{"compound": "polar orthorhombic HfO2(111) thin film (space group Pca2_1) with aluminum (111) top and bottom electrodes shorted together", "system": "film: 6 cation layers, single domain, electrodes: FCC Al strained to film, interfaces: abrupt, polarization reference: cubic fluorite", "method": "HSE06 band edges on the r²SCAN+rVV10 line-up", "remark": "this method missed its lab check", "E_C − E_F at the interface that the polarisation points away from [eV]": 1.72, "E_C − E_F at the interface that the polarisation points towards [eV]": 1.88, "p-type Schottky barrier with polarisation pointing away from the interface [eV]": 4.41, "Schottky barrier for holes Φ_Bp (P toward the contact) [eV]": 4.24}